With DFT-LDA, we obtain for Sc6CoTe2 (P-62m) an electronic DOS in a window of about ±0.4 eV centered on the Fermi energy of 1.137 states/eV per atom.

With HSE06 hybrid DFT, we obtain for CsRbPbCd2Se4 (Cm) a harmonic average of the effective mass of holes over crystal directions of 1.039 m_0 and an alloy formation enthalpy from the C2/m parent compounds Rb2PbCd2Se4 and Cs2PbCd2Se4 of 1.602 meV per atom.